DFT results

- reaction Ru(Me-amd)2(CO)2* → Ru(Me-amd)(CO)2* + Me-amd* on Ru(0001) precovered with 5.0 H per nm², 1.59 nm² cell, Me-amd: N,N'-dimethylacetamidinate: harmonic transition-state theory on r²SCAN+rVV10//rev-vdW-DF2 (remark: the same calculation in rev-vdW-DF2 missed its lab check on clean surfaces' barriers; the search may have missed a lower arrangement of the layer; may be too fast, as any rise to the separated fragments isn't counted) decadic logarithm of the forward rate coefficient in s⁻¹ at 200 °C 9.5, decadic logarithm of the forward rate coefficient in s⁻¹ at 300 °C 10.2, decadic logarithm of the forward rate coefficient in s⁻¹ at 400 °C 10.8
- the reaction HCHO* → CH2* + O* on Ir(111) precovered with 7.8 Cl per nm², 1.03 nm² cell: harmonic transition-state theory on optB88-vdW//rev-vdW-DF2 (remark: the same calculation in rev-vdW-DF2 missed its lab check on clean surfaces' barriers; the layer rearranges into a higher form than its reference, and a lower one may exist; an adsorbed state may be short-lived; the barrier may be too high, as the path starts above the reactants' lowest state; the search may have missed a lower arrangement of the layer; a lower path, on which other bonds change too, may exist) decadic logarithm of the forward rate coefficient in s⁻¹ at 200 °C -10.1, decadic logarithm of the forward rate coefficient in s⁻¹ at 300 °C -6.1, decadic logarithm of the forward rate coefficient in s⁻¹ at 400 °C -3.3
- the reaction Rh(hfac)(CO)2* → Rh(CF3C(O)CC(CF3)O)(CO)2* + H* on Rh(211) precovered with 5.6 O per nm², 1.78 nm² cell, hfac: hexafluoroacetylacetonate: harmonic transition-state theory on rev-vdW-DF2 (remark: this method missed its lab check on clean surfaces' barriers; may be too fast, as any rise to the separated fragments isn't counted) decadic logarithm of the forward rate coefficient in s⁻¹ at 200 °C -0.5, decadic logarithm of the forward rate coefficient in s⁻¹ at 300 °C 1.9, decadic logarithm of the forward rate coefficient in s⁻¹ at 400 °C 3.6, base-10 logarithm of the reaction probability per incident gas molecule at 300 °C, if not blocked by the layer 0.0